First-principles data

formula	case	method	remark	armchair lattice constant [angstrom]	lattice constant along the zigzag direction [angstrom]	thickness between the outermost atomic planes [angstrom]	armchair component of the polar cation displacement [angstrom]	in-plane 2D polarization [pC/m]	mean effective charge of a metal cation over its polar off-centre shift [e]
an SnS-type monolayer of SnTe	at -2% strain along the zigzag axis with the other axis held, relaxed from a polar start	r2SCAN+rVV10	not checked against measurements	4.605	4.411	3.08	0.194	217	7.1
ML SnSe (structure type: SnS)	biaxial strain of +1%, optimized from a polar starting geometry	r2SCAN	not checked against measurements	4.655	4.200	2.90	0.478	353	4.5